Calculated properties

With DFT-HSE06, we obtain for Mg3Hg5S7Se (P3m1) a computed bandgap energy of 0.6 eV. Calculations on Ca2BiSbO6 (C2/m) with SevenNet-l3i5 (machine-learned potential) (remark: without LO-TO splitting) yield a maximum zone-center phonon frequency (no LO-TO splitting) of 650 cm^-1. With LAK, we obtain for CuPt2IrAl4 (Cmmm) an electronic density of states near the Fermi level (within about 0.2 eV) of 0.344 states/eV per atom. Calculations on HfNb2Pd15Si3 (Cmmm) (+1.6% uniaxial strain parallel to [010]) with DFT-r2SCAN yield a unit-cell edge length a of 5.572 Å, a b of 17.08 Å, a unit-cell parameter c of 6.819 Å, a calculated density of 10.47 g cm⁻³, an average nearest-neighbor distance ⟨d_NN⟩ of 2.549 Å and a d_min(Si–first shell) of 2.452 Å. With DFT-PBEsol, we obtain for Rh3Co4Ni (Pmm2) an electronic density of states near the Fermi level (within about 0.2 eV) of 1.194 states/eV per atom, a spin polarisation near the Fermi level of -16.55 % and a largest local magnetic moment (spin contribution) of 1.754 μ_B. With DFT-PBEsol, we obtain for Pd2Au3In2 (C2/m) a lowest q = 0 optical phonon frequency ν_opt (minus sign if imaginary) of 57.00 cm^-1. With DFT-PBEsol, we obtain for Cu5SnPb (P4/mmm) an electronic density of states near the Fermi level (within about 0.2 eV) of 0.319 states/eV per atom. With DFT-HSE06, we obtain for Mg3Hg4Se7 (R3m) (R3m order with 43% unlike pairs) a computed bandgap energy of 0.8 eV. Calculations on Li2CdGeS3Se (Cm) with DFT-HSE06 yield a formation enthalpy of -0.9 eV atom⁻¹. Calculations on MnFeIr2Co2In2 (P-4m2) with DFT-r2SCAN yield a net magnetization of 1.2 μB per atom. Calculations on Hf2V3Co (R-3m) (pressurized to 5 GPa) with DFT-r2SCAN yield a mean atomic volume of 15 Å3/atom. Calculations on Ti2MoCu (Fm-3m) with PET-OMat-S (machine-learned potential) yield a Hill-averaged shear modulus G_H of 54.62 GPa, a Hill-averaged Young's modulus of 145.5 GPa, a single-crystal elastic constant C11 of 209.9 GPa, a single-crystal elastic constant C12 of 111.7 GPa, a single-crystal elastic constant C44 of 58.65 GPa and a Voigt-Reuss-Hill Poisson ratio ν_VRH of 0.332.